Q: What does DFT (PBEsol) give for Cu?
A: The density of electronic states g(E) within roughly 0.2 eV on either side of the Fermi level is 0.299 states/eV per atom and the Fermi velocity averaged over the Fermi surface is 10.85 10⁵ m/s.